Computed values

compound; system; theory; remark; result
α-cristobalite SiO2(101) with 4.9 Si-H per nm²; etch step (*O)3SiH + HF(g) + H2O(g) → (*O)3SiF + H2(g) + H2O(g) (HF replacing H, with H2O as the proton's relay), 1.63 nm² cell; HSE06-D3(BJ)//r2SCAN+rVV10 with a CCSD(T) cluster correction; not checked against measurements; "E_coads (both molecules before reaction, negative when bound) -0.67 eV; ΔE (separated reactants → separated products) -1.44 eV; reaction energy ΔE_r (free reactants to adsorbed products, desorption excluded) -1.67 eV; ΔE_des for removal of both gas-phase products 0.23 eV"
(111) surface of silicon with one H atop every top-layer Si atom; etch step (*Si)3SiF + HF(g) + H2O(g) → (*Si)2SiF2 + *SiH + H2O(g) (HF breaking the Si-Si back bond, with H2O as the proton's relay), 1.15 nm² cell; HSE06-D3(BJ)//r2SCAN+rVV10; not checked against measurements; E_coads of both molecules before reaction (negative if bound) -0.76 eV
β-Si3N4(10-10) with surface group densities of 4.5 nm⁻² for NH2 and 4.5 nm⁻² for NH; etch step (*N)3Si(NH2) + HF(g) + NH3(g) → (*N)3SiF + NH3(g) + NH3(g) (HF replacing NH2, with NH3 as the proton's relay), 1.32 nm² cell; RPBE//r2SCAN+rVV10; not checked against measurements; "E_coads (both molecules before reaction, negative when bound) -0.69 eV; ΔE (separated reactants → separated products) -1.04 eV; ΔE on going from isolated reactants to isolated products at the preferred site among those tested -1.19 eV; reaction energy ΔE_r (free reactants to adsorbed products, desorption excluded) -1.10 eV; ΔE_des for removal of both gas-phase products 0.07 eV"
a-Si2N2O (1.7 NH2 nm⁻², 3.4 OH nm⁻², 3.4 NH nm⁻²); etch step (*NH)2(*O)SiF + HF(g) + H2O(g) → (*NH)2SiF2 + *OH + H2O(g) (HF breaking the Si-O back bond, with H2O as the proton's relay), at the Si that starts bonded to F at 1.59, O at 1.64, N at 1.69 and N at 1.71 Å, whose 1.64 Å bond breaks, 1.18 nm² cell; HSE06-D3(BJ)//r2SCAN+rVV10; "not checked against measurements; one patch of a glass that a learned potential made; one site of one small amorphous model; the surface is metastable, as it has a lower form"; E_coads (both molecules before reaction, negative when bound) -1.13 eV
GaAs(110), with one OH on each top Ga and one H on each top As; etch step *Ga + *AsH + HF(g) + HF(g) → *Ga-F + *AsH-H + HF(g) (HF splitting its H-F bond over Ga and AsH, with a second HF as the proton's relay), 1.35 nm² cell; RPBE//r2SCAN+rVV10; "not checked against measurements; the surface is metastable, as it has a lower form"; "E_coads of both molecules before reaction (negative if bound) -1.05 eV; ΔE_rxn (separated reactants → separated products) 1.05 eV; energy of the adsorbed products relative to the separated reactants, before desorption 0.92 eV"
Ge(111), with one H on each top Ge atom; etch step (*Ge)3GeH + HF(g) + H2O(g) → (*Ge)3GeF + H2(g) + H2O(g) (HF replacing H, with H2O as the proton's relay), 1.25 nm² cell; RPBE//r2SCAN+rVV10; not checked against measurements; "E_coads (both molecules before reaction, negative when bound) -0.17 eV; ΔE (separated reactants → separated products) -0.33 eV; reaction energy ΔE_r (free reactants to adsorbed products, desorption excluded) -0.40 eV; ΔE_des for removal of both gas-phase products 0.07 eV"
GaN(0001) (0.75 ML OH + 0.25 ML H2O, occupying all Ga top sites); etch step *Ga + *OH + HF(g) + H2O(g) → *Ga-F + H2O(g) + H2O(g) (HF turning OH into H2O, with H2O as the proton's relay), 1.05 nm² cell; ωB97M-V//r2SCAN+rVV10; "not checked against measurements; other bonds change too; the polar slab has an unscreened field; the surface is metastable, as it has a lower form"; E_coads of both molecules before reaction (negative if bound) -1.22 eV